With ωB97X-D3(BJ), we obtain for gaseous [(InBr3)2]⁻ (doublet, anion of: indium tribromide dimer) a least positive indium partial atomic charge (Hirshfeld) of 0.27 e, a most positive stockholder (Hirshfeld) charge of any In atom of 0.41 e, a least positive bromine partial atomic charge (Hirshfeld) of -0.36 e, a most positive stockholder (Hirshfeld) charge of any Br atom of -0.17 e, a minimum Hirshfeld atomic spin population ρs(In) of 0.01 and a highest Hirshfeld atomic spin density on any In atom of 0.57.